Calculations on a C atom (in C2H4O; bonded to H, O and C, and to O of the surface) of reacted MeCHO (inserted into a surface Si-O bond) on amorphous SiO2 with 4.1 OH groups/nm² (at a coverage of 0.69/nm²) with PBEsol ΔSCF on r2SCAN+rVV10 geometries (remark: its lab check passed, but had no case like this; one small patch, and a learned potential made the glass; the surface is metastable, as it has a lower form; other products may be lower) yield a C 1s core-level binding energy (CLBE, from the surface's pre-adsorption vacuum level, aligned to one measured peak) of 294.01 eV.
With r2SCAN ΔSCF on r2SCAN+rVV10 geometries, we obtain for a C atom (in C2H5; bonded to 2 H and C, and to Ru of the surface) of reacted GaEt3 (split into C4H10Ga (on Ru) and C2H5 (on Ru)) on Ru(0001) surface with a 1/4 ML p(2×2) oxygen adlayer in hcp hollow sites (at a coverage of 0.99/nm²) (remark: its lab check passed, but had no case like this; other products may be lower) a C 1s core-level binding energy (CLBE, Fermi-level reference, aligned to one measured peak) of 282.71 eV.
With PBEsol ΔSCF on r2SCAN+rVV10 geometries, we obtain for a C atom (bonded to 3 H and C; one of 8 alike) of intact adsorbed Hf(OiPr)4 on hydroxylated α-Al2O3(0001) surface with 15.3 bridging OH groups per nm² (at a coverage of 0.73/nm²) (remark: its lab check passed, but had no case like this) a C 1s core-level binding energy (CLBE, from the surface's pre-adsorption vacuum level, aligned to one measured peak) of 289.32 eV.
Calculations on a C atom (bonded to 3 H and N; one of 3 alike) of intact adsorbed NMe3 on p(2×2)-O/Ir(111) (0.25 ML, fcc hollow) (at a coverage of 0.98/nm²) with r2SCAN ΔSCF on r2SCAN+rVV10 geometries (remark: its lab check passed, but had no case like this) yield a C 1s core-level binding energy (CLBE, Fermi-level reference, aligned to one measured peak) of 285.05 eV.
Calculations on a C atom (in CH3; bonded to 3 H, and to 2 Mo of the surface) of reacted InMe3 (split into CH3In (on Mo) and 2 × CH3 (on Mo)) on O(2×1)/Mo(110) with threefold-hollow adsorption at θ_O = 0.5 (at a coverage of 0.89/nm²) with PBEsol ΔSCF on r2SCAN+rVV10 geometries (remark: its lab check passed, but had no case like this; other products may be lower) yield a C 1s core-level binding energy (CLBE, Fermi-level reference, aligned to one measured peak) of 283.58 eV.
With r2SCAN ΔSCF on r2SCAN+rVV10 geometries, we obtain for a C atom (bonded to 2 O, and to O of the surface) of intact adsorbed CO2 on amorphous InGaZnO4 with 6.9 OH groups/nm² (at a coverage of 0.86/nm²) (remark: its lab check passed, but had no case like this; one small patch, and a learned potential made the glass; the surface is metastable, as it has a lower form; at best metastable, as a reacted form is lower; a bond of the surface opens) a C 1s core-level binding energy (CLBE, from the surface's pre-adsorption vacuum level, aligned to one measured peak) of 294.23 eV.
Calculations on a C atom (bonded to 3 H and Si; one of 3 alike) of intact adsorbed SiMe3(OEt) on HfO2(-111) (monoclinic, hydroxylated, 2.3 terminal OH nm⁻² + 2.3 bridging OH nm⁻²) (at a coverage of 0.76/nm²) with HSE06 ΔSCF on r2SCAN+rVV10 geometries (remark: its lab check passed, but had no case like this) yield a C 1s core-level binding energy (CLBE, from the surface's pre-adsorption vacuum level, aligned to one measured peak) of 289.28 eV.
With HSE06 ΔSCF on r2SCAN+rVV10 geometries, we obtain for a C atom (bonded to 3 H and N; one of 2 alike) of intact adsorbed HNMe2 on clean Si(100)-p(2×2) surface with asymmetric dimers (at a coverage of 0.85/nm²) a C 1s core-level binding energy (CLBE, from the surface's pre-adsorption vacuum level, aligned to one measured peak) of 291.51 eV.
With r2SCAN ΔSCF on r2SCAN+rVV10 geometries, we obtain for a C atom (in C2H6N; bonded to 3 H and N; one of 2 alike) of the adsorbed product of the step Hf(NMe2)4 → Hf(NMe2)3* + NMe2* on bare TiO2 anatase (101) surface (at a coverage of 0.86/nm²) (remark: its lab check passed, but had no case like this; the product may have lower forms) a C 1s core-level binding energy (CLBE, from the surface's pre-adsorption vacuum level, aligned to one measured peak) of 290.50 eV.
With PBEsol ΔSCF on r2SCAN+rVV10 geometries, we obtain for a C atom (in C3H9Si; bonded to 3 H and Si; one of 3 alike) of the adsorbed product of the step O-H* + SiMe3(NMe2) → O-SiMe3* + HNMe2 on OH-terminated GaN(0001) with H2O replacing OH on one in four of the top Ga atoms (at a coverage of 0.95/nm²) (remark: its lab check passed, but had no case like this; the slab has an unscreened polarization field; the surface is metastable, as it has a lower form; the slab's own field lowers the top's lines by roughly 0.2 eV against the substrate's; the product may have lower forms) a C 1s core-level binding energy (CLBE, from the surface's pre-adsorption vacuum level, aligned to one measured peak) of 288.80 eV.
Calculations on a C atom (in C4FeO4; bonded to O and Fe; one of 2 alike) of reacted Fe(CO)5 (split into C4FeO4 (on Cu) and CO (on Cu)) on clean Cu(111) (at a coverage of 1.14/nm²) with r2SCAN ΔSCF on r2SCAN+rVV10 geometries (remark: its lab check passed, but had no case like this; other products may be lower) yield a C 1s core-level binding energy (CLBE, Fermi-level reference, aligned to one measured peak) of 286.04 eV.
With HSE06 ΔSCF on r2SCAN+rVV10 geometries, we obtain for a C atom (bonded to 3 H and Al; one of 2 alike) of intact adsorbed AlMe2(OiPr) on (0001) face of beta-Si3N4 bearing 6.0 NH2 and 6.0 NH species per square nanometre (at a coverage of 0.67/nm²) (remark: its lab check passed, but had no case like this) a C 1s core-level binding energy (CLBE, from the surface's pre-adsorption vacuum level, aligned to one measured peak) of 287.22 eV.
Calculations on a C atom (bonded to H, N and C; one of 2 alike) of gaseous 1,4-di-tert-butyl-1,4-diazabutadiene (tBu-dad) (molecule in isolation) with RPBE ΔSCF on r2SCAN+rVV10 geometries yield a binding energy Eb of the carbon 1s level with respect to the vacuum level on a scale anchored to one measured peak of 290.97 eV and a C 1s binding energy shift relative to C bonded to 4 H in gas-phase CH4 of 0.13 eV.